DFT results

DFT (PBEsol) gives hexagonal CoCu3 (space group P-6m2, hexagonal) a lowest optical phonon at the zone centre (negative if imaginary) of 84.11 cm⁻¹.
r2SCAN meta-GGA predicts that the orthorhombic Pd5Te(100) surface (space group Cmmm, orthorhombic) (8.1 Å thick film) has a density of states within about 0.2 eV of the Fermi level of 0.833 states/eV per atom.
HSE06 hybrid DFT gives the orthorhombic CaO2(010) surface (space group Pna21, orthorhombic) (3.6 Å thick film) an electron affinity of 1.7 eV.
DFT (PBEsol) gives a neutral interstitial N atom in rhombohedral Pt2PdSi4 (space group R-3m, rhombohedral) (28-atom cell, μi = μi(pure element)) a formation energy of 0.9 eV.
r2SCAN+rVV10 predicts that cubic TaRuCoZn (space group F-43m, cubic) has a density of states within about 0.2 eV of the Fermi level of 0.127 states/eV per atom.
Experimentally, MgO (Fm-3m) has an ionisation energy of 6.7 eV (MIES). r2SCAN meta-GGA gives the (11-20) surface of MgO (space group P63mc) (4.9 Å film) an ionization potential of 5.5 eV.
HSE06 hybrid DFT gives a neutral vacant W site (site 5 of 6) in orthorhombic ordered Hf0.5Ti0.5W7 (space group Cmmm, orthorhombic) (32-atom cell, μi = μi(pure element)) (remark: doubtful: it includes the strain energy of another functional's geometry) a formation energy of 5.3 eV.
r2SCAN meta-GGA gives orthorhombic CoNi2B (space group Cmcm, orthorhombic) a magnetic moment of 0.5 μB/atom.
DFT (PBEsol) gives a neutral vacant Hf site (next to 4 Hf and 12 Zn) in trigonal ScHf3Zn8 (space group P3m1, trigonal) (36-atom cell, μi = μi(pure element)) a formation energy of 2.0 eV.
HSE06 hybrid DFT gives the (100) surface of MgCuZn2Se4 (space group I-42m) (11.2 Å film) an ionization potential of 5.8 eV.
DFT (PBEsol) gives the rhombohedral ordered In0.5Al0.5Te(11-20) surface (space group R3m, rhombohedral) (6.1 Å thick film) a surface energy of 0.3 J/m2.
rVV10 gives a neutral Ti-on-Pd antisite in trigonal TiPdTe4 (space group P-3m1, trigonal) (24-atom host supercell) a density of states within about 0.4 eV of the Fermi level of 0.694 states/eV per atom.